DFT results

According to r²SCAN, GdZnAl intermetallic (P6_3/mmc) has an abs(CQ) for Zn of 17.8 MHz, a frequency of the uppermost Zn NQR line of 5.35 MHz, an Al-site Vzz of 2.63 ×10²¹ V/m², a η of the EFG at Al of 0.00, an abs(CQ) for Al of 9.31 MHz and a frequency of the uppermost Al NQR line of 2.79 MHz.
According to r2SCAN+rVV10, SbSAt (Pnma) has an abs(CQ) for S of 11.8 MHz, a frequency of the uppermost S NQR line of 6.74 MHz, an At-site Vzz of -74.8 ×10²¹ V/m² and a η of the EFG at At of 0.55.
At the r²SCAN level, CaZrRuO6 (P-31c) shows an abs(CQ) for Zr of 23.3 MHz, a frequency of the uppermost Zr NQR line of 6.99 MHz, a Ru-site Vzz of 3.52 ×10²¹ V/m², a η of the EFG at Ru of 0.00, an abs(CQ) for Ru of 39.1 MHz and a frequency of the uppermost Ru NQR line of 11.7 MHz.
At the r²SCAN level, sodium zinc orthophosphate (I-4) shows an abs(CQ) for O of 5.72 MHz and a frequency of the uppermost O NQR line of 1.68 MHz.
According to r²SCAN, Cs2ZnPb intermetallic (Cmcm) has an abs(CQ) for Zn of 34.5 MHz, a frequency of the uppermost Zn NQR line of 10.0 MHz, a Pb-site Vzz of 8.46 ×10²¹ V/m² and a η of the EFG at Pb of 0.68.
At the r²SCAN level, NbV2Sn (P4/mmm) shows an abs(CQ) for V of 6.53 MHz, a frequency of the uppermost V NQR line of 1.36 MHz, a Sn-site Vzz of 7.22 ×10²¹ V/m² and a η of the EFG at Sn of 0.00.
According to r2SCAN+U, PaHfMoO6 (protactinium hafnium molybdenum oxide) (P-31c) has an abs(CQ) for Mo of 0.979 MHz, a frequency of the uppermost Mo NQR line of 0.294 MHz, an O-site Vzz of 4.26 ×10²¹ V/m², a η of the EFG at O of 0.46, an abs(CQ) for O of 2.64 MHz and a frequency of the uppermost O NQR line of 0.761 MHz.
At the r2SCAN+rVV10 level, Na3LiNp3Se8 (R-3m) shows an abs(CQ) for Li of 0.021 MHz and a frequency of the uppermost Li NQR line of 0.010 MHz.
At the r²SCAN level, TaNiRh2 intermetallic (P4/mmm) shows an abs(CQ) for Ni of 5.05 MHz, a frequency of the uppermost Ni NQR line of 2.53 MHz, a Rh-site Vzz of -5.33 ×10²¹ V/m² and a η of the EFG at Rh of 0.99.
According to r²SCAN, Ti2V3Cr intermetallic (R-3m) has an abs(CQ) for V of 0.470 MHz, a frequency of the uppermost V NQR line of 0.096 MHz, a Cr-site Vzz of 2.37 ×10²¹ V/m², a η of the EFG at Cr of 0.00, an abs(CQ) for Cr of 8.60 MHz and a frequency of the uppermost Cr NQR line of 4.30 MHz.
At the r²SCAN level, Cu4Zn3Ga (P4/mmm) shows an abs(CQ) for Ga of 0.486 MHz and a frequency of the uppermost Ga NQR line of 0.243 MHz.
According to r2SCAN+rVV10, CaMg2BiAs (calcium magnesium bismuth arsenide) (P3m1) has an abs(CQ) for Bi of 187 MHz, a frequency of the uppermost Bi NQR line of 31.1 MHz, an As-site Vzz of -2.77 ×10²¹ V/m², a η of the EFG at As of 0.00, an abs(CQ) for As of 20.9 MHz and a frequency of the uppermost As NQR line of 10.4 MHz.
At the r²SCAN level, CrCo2Ni9 intermetallic (P4/mmm) shows an abs(CQ) for Co of 52.3 MHz and a frequency of the uppermost Co NQR line of 11.2 MHz.
According to r²SCAN, LaPdAu2 intermetallic (Cmcm) has an abs(CQ) for Pd of 179 MHz and a frequency of the uppermost Pd NQR line of 52.1 MHz.
According to r2SCAN+U, Ca2MnAlO6 (calcium manganese aluminum oxide) (P2_1/c) has an abs(CQ) for Mn of 1.38 MHz, a frequency of the uppermost Mn NQR line of 0.372 MHz, an Al-site Vzz of -0.06 ×10²¹ V/m², a η of the EFG at Al of 0.93, an abs(CQ) for Al of 0.205 MHz and a frequency of the uppermost Al NQR line of 0.055 MHz.
According to r²SCAN, Sr2Pd4InSn (P-3m1) has an abs(CQ) for In of 344 MHz, a frequency of the uppermost In NQR line of 57.3 MHz, a Sn-site Vzz of 18.1 ×10²¹ V/m² and a η of the EFG at Sn of 0.00.
According to r2SCAN+U, Sr2ScWO6 (P21/c) has an abs(CQ) for Sc of 14.6 MHz, a frequency of the uppermost Sc NQR line of 3.08 MHz, a W-site Vzz of 13.0 ×10²¹ V/m² and a η of the EFG at W of 0.29.
According to r²SCAN, Sr2IrGa6 (P-3m1) has an abs(CQ) for Ga of 37.4 MHz and a frequency of the uppermost Ga NQR line of 18.7 MHz.
At the r²SCAN level, Zr4InAlC2 (zirconium indium aluminum carbide) (P-6m2) shows an abs(CQ) for Al of 19.2 MHz, a frequency of the uppermost Al NQR line of 5.77 MHz, a C-site Vzz of 0.23 ×10²¹ V/m² and a η of the EFG at C of 0.00.
According to r2SCAN+rVV10, NiV2Te6 (nickel vanadium telluride) (C2/m) has an abs(CQ) for V of 3.31 MHz and a frequency of the uppermost V NQR line of 0.708 MHz.
At the r2SCAN+rVV10 level, K2NaGaBr4 (P2/m) shows an abs(CQ) for Ga of 1.60 MHz and a frequency of the uppermost Ga NQR line of 0.872 MHz.
At the r²SCAN level, CaLaAuSi3 (calcium lanthanum gold silicide) (Fmmm) shows an abs(CQ) for La of 15.2 MHz and a frequency of the uppermost La NQR line of 3.08 MHz.
According to r²SCAN, Hf6Ni2N (hafnium nickel nitride) (C2/m) has an abs(CQ) for N of 0.224 MHz and a frequency of the uppermost N NQR line of 0.181 MHz.
According to r²SCAN, Y2NiZn intermetallic (Amm2) has an abs(CQ) for Zn of 14.4 MHz and a frequency of the uppermost Zn NQR line of 3.85 MHz.
At the r²SCAN level, Sr2NiPt3Al4 (P-4m2) shows an abs(CQ) for Ni of 10.2 MHz and a frequency of the uppermost Ni NQR line of 5.09 MHz.
According to r²SCAN, BaLa2ZnS5 (barium lanthanum zinc sulfide) (I4/mcm) has an abs(CQ) for La of 22.0 MHz, a frequency of the uppermost La NQR line of 4.68 MHz, a Zn-site Vzz of -2.78 ×10²¹ V/m², a η of the EFG at Zn of 0.00, an abs(CQ) for Zn of 8.21 MHz and a frequency of the uppermost Zn NQR line of 2.46 MHz.
According to r2SCAN+U, Ca2VO4 (calcium vanadium oxide) (I-42d) has an abs(CQ) for V of 0.390 MHz, a frequency of the uppermost V NQR line of 0.084 MHz, an O-site Vzz of -2.60 ×10²¹ V/m², a η of the EFG at O of 0.83, an abs(CQ) for O of 1.61 MHz and a frequency of the uppermost O NQR line of 0.437 MHz.
At the r²SCAN level, Y3SnCN (P-3m1) shows an abs(CQ) for N of 0.075 MHz and a frequency of the uppermost N NQR line of 0.056 MHz.
According to r²SCAN, LaAu2Ge2 (lanthanum gold germanide) (I4/mmm) has an abs(CQ) for Ge of 21.1 MHz and a frequency of the uppermost Ge NQR line of 3.52 MHz.
At the r²SCAN level, Pt2ZnAl2 intermetallic (P4/mbm) shows an abs(CQ) for Al of 8.15 MHz and a frequency of the uppermost Al NQR line of 2.26 MHz.
At the r²SCAN level, CaRu3B2 (calcium ruthenium boride) (P6/mmm) shows an abs(CQ) for Ru of 105 MHz, a frequency of the uppermost Ru NQR line of 28.2 MHz, a B-site Vzz of -0.13 ×10²¹ V/m², a η of the EFG at B of 0.00, an abs(CQ) for B of 0.132 MHz and a frequency of the uppermost B NQR line of 0.066 MHz.
At the r²SCAN level, Na3Li2TcO6 (sodium lithium technetium oxide) (C2/m) shows an abs(CQ) for Tc of 6.50 MHz and a frequency of the uppermost Tc NQR line of 1.04 MHz.